DFT results

Formula	Symmetry	Functional	Result
PdNiCaBa₂	C2/m, no. 12	r2SCAN meta-GGA	net magnetic moment μ 0.0 μ_B/atom
Sc3BeAl3Ge2	P-62m	linear response in PBEsol	electron-phonon coupling constant λ 0.27
Ag₂BaSe₂	I4/mmm, no. 139	r²SCAN+rVV10, averaged at 300 K	mean hole effective mass mh* 0.92 m0
Cs2LiInF6	Fm-3m	HSE06, of the electrons alone, at long wavelengths	n_max − n_min 0.000; optical index n 1.510